First-principles data

crystal	space group	system	method	result
wurtzite boron phosphide	-	-2.4% uniaxial strain along [0001]	SOGGA11	strain energy per atom 10.19 meV per atom; σ_uniaxial (tensile > 0) -11.94 GPa
TiAu4	I4/m	+2.4% biaxial strain in the (110) plane	r2SCAN+D3(BJ)-ATM	strain energy per atom 10.99 meV per atom; direction-averaged in-plane stress σip (positive for tension) 4.242 GPa
Be2SnGeAs4	I-4	+2% biaxial strain in the (001) plane, other dimensions held	mBEEF	strain energy per atom 8.551 meV per atom; direction-averaged in-plane stress σip (positive for tension) 3.209 GPa
TeSe2	C2/m	-4.5% biaxial strain in the (100) plane, other dimensions held	LDA	strain energy per atom 34.04 meV per atom; direction-averaged in-plane stress σip (positive for tension) -4.236 GPa